* cubic InAs (110) with an orthorhombic Fe3Al2Si4 (010) overlayer: r2SCAN+rVV10 closest atomic contact across the interface 2.39 angstrom, dipole-induced potential shift at the interface -0.149 eV
* tetragonal BPO4 (100) with a cubic RuAl (100) overlayer: r2SCAN+rVV10 (remark: this method failed a lab check: work of separation) ideal work of separation 0.634 J/m2